At the BEEF-vdW level, Zr2TeSe (Amm2, #38) shows a calculated Eg of 0.0 eV.

At the HSE06 level, CsAlH2(100) (Cmcm, #63) (5.9 Å film) shows a calculated Eg of 0.9 eV.

At the HSE06 level, the (101) surface of VMo4Ge3 (I4/mcm) (4.3 Å film) shows a calculated Eg of 0.0 eV.

At the vdW-DF3-opt2 level, Ba3MgGe2(010) (Ibam, #72) (23.0 Å film) shows a calculated Eg of 0.0 eV.

According to PBEsol, Ba3In2Sb4 (C2/m, #12) has a calculated Eg of 0.0 eV.

According to PBEsol, CaRu2Ga3 (Cmcm, #63) has a calculated Eg of 0.0 eV.

According to HSE06, a (100) film of TaGeSb (about 7 Å thick (on the ordered crystal's own axes)) has a calculated Eg of 0.0 eV.

At the HSE06 level, Sc5Rh4Sn(110) (P4/mmm, #123) (4.4 Å film) shows a calculated Eg of 0.0 eV.

According to r2SCAN+D3(BJ)-ATM+SOC, Sc2In3N5 (R3m, #160) has a calculated Eg of 1.2 eV.

According to r2SCAN+rVV10, CoCu(11-20) (R-3m, #166) (5.0 Å film) has a calculated Eg of 0.0 eV.

At the r2SCAN+SOC level, the (11-20) surface of IrB (P-6m2) (10.6 Å film) shows a calculated Eg of 0.0 eV.

According to HSE06, the (001) surface of RbSbO2 (C2/c) (9.3 Å film) has a calculated Eg of 3.3 eV.

According to HSE06, a film, in (100) orientation, of Au2InSn (about 8 Å thick ({11-20} on the underlying hexagonal axes), with Sb for the outermost In) has a calculated Eg of 0.0 eV.

At the PBEsol+DMFT level, TaV3Cr2Co2 (I4mm, #107) shows a calculated Eg of 0.0 eV.

According to PBEsol, a film, in (11-20) orientation, of SrAu2AgAl2 (about 9 Å thick, with Li for the outermost Ag) has a calculated Eg of 0.0 eV.

According to HSE06, the (100) surface of Zr3CoSi2 (Pnma) (10.5 Å film) has a calculated Eg of 0.0 eV.